compound; symmetry; case; method; result
hafnium zirconate; Cmmm; magnesium-for-hafnium substitution; DD-RSH-CAM; "d_min(Mg–O), q = -2 2.13 Å; magnitude of the Mg displacement from its lattice site for defect charge -2 0.02 Å"
Y3Al5O12 garnet; -; magnesium-for-yttrium substitution; DD-RSH-CAM; "d_min(Mg–O), q = 0 2.03 Å; magnitude of the Mg displacement from its lattice site for defect charge 0 0.57 Å; d_min(Mg–O), q = -1 2.22 Å; magnitude of the Mg displacement from its lattice site for defect charge -1 0.02 Å"